Q: What does transition-state theory on optB88-vdW//r²SCAN+rVV10 give for the reaction [C4H9O3P]H* + RuCp2 → [C4H9O3P]Ru(C5H5)* + CpH (RuCp2 = bis(cyclopentadienyl)ruthenium) at a full inhibitor layer of butylphosphonic acid (bound by BuPO3H2 → PC4H10O3* + ½ H2; 5.4 per nm²) on bare Cu(111) surface (1.48 nm² supercell, gas pressure 10 Pa) (remark: not checked against measurements; from a constrained structure, not a true saddle; the final products' energy is unknown; with estimated vibrations)?
A: The log10 of the net turnover frequency in s⁻¹ at 150 °C, neglecting competing reactions is -64.3, the log10 of the net turnover frequency in s⁻¹ at 250 °C, neglecting competing reactions is -51.9 and the log10 of the net turnover frequency in s⁻¹ at 350 °C, neglecting competing reactions is -43.5.